Computed values

r²SCAN+rVV10 shifted to the HSE06 gap run on NH4CaBr3 (space group P21) finished: refractive index at 589 nm at 51° to the c axis = 1.77, b-axis refractive index at 589 nm = 1.79, principal refractive index at 589 nm (35° from a) = 1.79
r2SCAN run on Hf2Co7 (space group Fmmm) finished: ρ = 11 g/cc
r²SCAN+U run on ZnMoF6 (space group P-31c) finished: ⟨V_Bader⟩(Zn) = 8.5 Å3, ⟨V_Bader⟩(Mo) = 10.4 Å3, ⟨V_Bader⟩(F) = 13.9 Å3
r2SCAN run on NiPt3 (space group Pmm2) finished: total DOS at the Fermi energy calculated with SOC = 1.06 per eV per atom, cohesive energy including spin-orbit coupling = 5.00 eV per atom
r2SCAN run on Ru5CuSi4 (space group P4/mmm) finished: Cu-site Vzz = 0.83 ×10²¹ V/m², asymmetry parameter of the electric field gradient at Cu = 0.00, Cu quadrupolar coupling magnitude = 4.40 MHz, highest Cu NQR frequency = 2.20 MHz
HSE06 run on Fe2GeO5 (space group Cmcm) finished: computed band-gap energy = 3.6 eV
r²SCAN shifted to the HSE06 gap run on Na2LiB5P2O14 (space group P21/m) finished: energy at which direct absorption first reaches 1 per micrometre = 8.53 eV, computed offset of the absorption onset above the band gap = 1.27 eV, energy at which direct absorption first reaches 10 per micrometre = 9.33 eV, direct optical absorption coefficient α at λ = 589 nm = 0.00 per μm, limiting efficiency of a 0.5-micrometre-thick solar cell based on the direct absorption spectrum = 0.0 %
r2SCAN run on Rb2LiIrH6 (space group P-3m1) finished: Rb-site Vzz = 5.52 ×10²¹ V/m², asymmetry parameter of the electric field gradient at Rb = 0.00, Rb quadrupolar coupling magnitude = 17.8 MHz, highest Rb NQR frequency = 8.91 MHz, Li-site Vzz = -0.32 ×10²¹ V/m², asymmetry parameter of the electric field gradient at Li = 0.00